When Cs₂NaFeF₆ [#225] is calculated with HLE17, the net moment is 0.50 μB/atom.